When hexagonal Mg2O8Pd3 (P63mc) is calculated with DFT (PBEsol), the crystallographic density D_x is 5.736 g/cm^3, the mean nearest-neighbour distance is 1.981 Å, the lattice parameter a is 6.054 Å, the length of lattice vector c is 9.046 Å and the mean distance between the palladium site and the 6 closest atoms is 2.002 Å. We ran optB88-vdW on rhombohedral AsGaSe2Te (R3m) and found that its electronic DOS in a window of about ±0.2 eV centered on the Fermi energy is 0.096 states/eV per atom. We ran DFT (PBE) on tetragonal Bi2Pt8Te (P4/mmm) (remark: doubtful: it includes the strain energy of another functional's geometry) and found that its formation energy is 0.0 eV atom⁻¹. When tetrataenite (FeNi) (+2% (001) biaxial strain) is calculated with SevenNet-l3i5 (machine-learned potential), the strain energy is 4.892 meV/atom and the avg. in-plane stress (+ = tension) is 3.186 GPa. We ran DFT (LDA) on orthorhombic GaIn2P3 (Imm2) and found that its lattice parameter a is 4.010 Å, its b is 12.05 Å, its length of lattice vector c is 5.701 Å, its crystallographic density D_x is 4.728 g/cm^3 and its mean nearest-neighbour distance is 2.401 Å. When orthorhombic CdO3Sn (Pca21) is calculated with DFT (PBEsol), the lattice parameter a is 5.410 Å, the b is 8.369 Å, the length of lattice vector c is 5.500 Å, the crystallographic density D_x is 7.446 g/cm^3 and the mean nearest-neighbour distance is 2.102 Å. In experiments on CdO3Sn (perovskite type, Pnma), the density is 7.615 g/cm³ (X-ray cell volume). We ran DFT (PBEsol) on rhombohedral Al3In2NP4 (R3m) and found that its lattice parameter a is 3.838 Å, its length of lattice vector c is 47.48 Å, its crystallographic density D_x is 3.689 g/cm^3, its mean nearest-neighbour distance is 2.280 Å, its shortest Al–neighbor distance in the first coordination shell is 1.883 Å and its distance from Al to its farthest first-shell neighbor is 2.361 Å. We ran DFT (PBEsol) on orthorhombic HfSi3Ti2 (Cmmm) (at a pressure of 4 GPa) and found that its atomic volume is 15 Å³/atom. When AuBr (P42/ncm) is calculated with DFT (LDA), the harmonic mean of the directional hole effective masses is 0.654 mₑ. When NaCoAs3O9 (Cc) is calculated with PBE+U, the formation energy is -1.7 eV atom⁻¹. We ran PW91 on orthorhombic KO6Pb2Sc (Amm2) (at a pressure of 4 GPa) (remark: doubtful) and found that its electronic DOS in a window of about ±0.2 eV centered on the Fermi energy is 0.086 states/eV per atom. We ran DFT (PBE) on rhombohedral HfSi2Ta (R-3m) (uniaxial strain ε = -2% along [11-20]) and found that its electronic DOS in a window of about ±0.2 eV centered on the Fermi energy is 0.522 states/eV per atom and its ⟨v_F⟩ is 4.719 10⁵ m/s.